Ba2SrCr2O6 (I4/mmm) / r2SCAN+U / me*: 0.84 m0
PbBr3 (C2/m) / r2SCAN+rVV10 / me*: 1.90 m0
InBiNa4O6 (C2, monoclinic) / DFT (r2SCAN) / me*: 0.41 m0
ordered Cs1.5Rb0.5ReO4 (C2/m, monoclinic) / DFT (r2SCAN) / me*: 9.00 m0
Ca5Cu2Ir2O12 (P1) / DFT (r2SCAN) / me*: 6.00 m0
MoP2O7 (P21/c, monoclinic) / r2SCAN+U / me*: 11.00 m0
Ba2SiSe2S2 (P21/m, monoclinic) / r2SCAN+rVV10 / me*: 1.00 m0
TlCuPuS3 (Cmcm) / DFT (r2SCAN) / me*: 6.40 m0
ordered Mg0.5Hg0.5S (R-3m, rhombohedral) / DFT (r2SCAN) / me*: 0.37 m0
Sr3Ba3As2P4 (P-62m, hexagonal) / r2SCAN+rVV10 / me*: 0.44 m0
YB5O9 (P21/c) / DFT (r2SCAN) / me*: 4.20 m0
NH4HCO2 (Pc, monoclinic) / r2SCAN+rVV10 / me*: 2.00 m0
GaRbI2 (R-3m, rhombohedral) / r2SCAN+rVV10 / me*: 0.49 m0
PbEuO2H2Br2 (Cm, monoclinic) / DFT (r2SCAN) / me*: 0.78 m0
MnCaF6 (C2/m, monoclinic) / r2SCAN+U / me*: 5.70 m0
C13H16O5 (C2, monoclinic) / r2SCAN+rVV10 / me*: 4.50 m0